Computed values

[RPBE//rev-vdW-DF2] atomic I adsorbed on Al/Ni-terminated NiAl(110) precovered with 7.5 I per nm², 0.94 nm² cell (remark: the same calculation in rev-vdW-DF2 missed its lab check on clean surfaces; the layer rearranges into a higher form than its reference, and a lower one may exist): adsorption energy (negative if bound) = -0.86 eV, change in adsorption energy from the clean surface (positive if weaker) = 1.28 eV
[rev-vdW-DF2] Al(acac)I2 on the Al-terminated Ni2Al3(10-11) surface, acac: acetylacetonate (remark: this method missed its lab check; some starts fell apart, so it may be short-lived): adsorption energy (negative if bound) = -2.90 eV, formation energy (against Al(s), CH4(g), H2O(g), HI(g) and H2(g)) = -1.49 eV
[vdW-DF2] CoCp2 adsorbed on bare Al(111), coverage 0.91 per nm², intact (remark: the same calculation in r2SCAN+rVV10 missed its lab check): adsorption energy (negative if bound) = -0.54 eV
[r2SCAN+rVV10] RuO4 on α-cristobalite SiO2 (101) with 4.9 F per square nanometre, coverage 0.61 per nm², intact (remark: not checked against measurements): adsorption energy (negative if bound) = -0.38 eV
[rev-vdW-DF2] MoO2F2 adsorbed on Mo(110) precovered with 7.1 CH3 per nm², 1.12 nm² cell (remark: this method missed its lab check on clean surfaces): adsorption energy (negative if bound) = -3.02 eV
[rev-vdW-DF2] SiF3N(CH3)2 adsorbed on the Co/Si termination of CoSi2(110) (remark: this method missed its lab check): adsorption energy (negative if bound) = -0.58 eV, formation energy (against CH4(g), NH3(g), SiH4(g), HF(g) and H2(g)) = -3.15 eV
[optB88-vdW//rev-vdW-DF2] AlH3(N(CH3)3) adsorbed on Al/Ir-terminated IrAl(110) precovered with 15.6 Ir per nm², 1.02 nm² cell (remark: the same calculation in rev-vdW-DF2 missed its lab check on clean surfaces; a bond is so stretched that an adsorbate may be little more than its pieces; an adsorbed state may be short-lived; it may split as it lands): adsorption energy (negative if bound) = -3.87 eV
[RPBE//rev-vdW-DF2] SiH2Cl2 adsorbed on silicon-terminated NbSi2(10-12) after deposition of 13.7 at./nm² of silicon, 1.53 nm² cell (remark: the same calculation in rev-vdW-DF2 missed its lab check on clean surfaces; the layer has a lower arrangement that the search missed): adsorption energy (negative if bound) = 0.22 eV
[optB88-vdW//rev-vdW-DF2] Sc(Me-amd)3 adsorbed on Al/Sc-terminated Al3Sc(111) precovered with 15.3 Al per nm², 2.03 nm² cell, Me-amd: N,N'-dimethylacetamidinate (remark: the same calculation in rev-vdW-DF2 missed its lab check on clean surfaces; the surface itself rearranges; the layer rearranges into a higher form than its reference, and a lower one may exist): adsorption energy (negative if bound) = -3.43 eV
[r2SCAN+rVV10//rev-vdW-DF2] CH3OH on O-precovered Rh(111) (11.9 O/nm²), 1.01 nm² cell (remark: the same calculation in rev-vdW-DF2 missed its lab check on clean surfaces; the slab's lower magnetic state isn't used): adsorption energy (negative if bound) = -1.03 eV, change in adsorption energy from the clean surface (positive if weaker) = -0.21 eV
[r2SCAN+rVV10] hydroxylated monoclinic HfO2(-111) with 2.3 terminal OH, 2.3 bridging OH and 2.3 H2O per nm², with NO adsorbed, coverage 0.76 per nm², intact (remark: not checked against measurements): adsorption energy (negative if bound) = -0.55 eV
[optB88-vdW//rev-vdW-DF2] CH3OH adsorbed on Ru(10-15) precovered with 8.9 CO per nm², 1.35 nm² cell (remark: the same calculation in rev-vdW-DF2 missed its lab check on clean surfaces; the search may have missed a lower arrangement of the layer): adsorption energy (negative if bound) = -0.95 eV, change in adsorption energy from the clean surface (positive if weaker) = 0.09 eV